Simulation summary

Task: estimate the r2SCAN meta-GGA result for N on O's site next to interstitial F in α-quartz SiO2 (P3221) (charge -1, C1 symmetry, atom: the defect's N, with 2 Si as neighbours).
Answer: bond angle Si-N-Si 126 degrees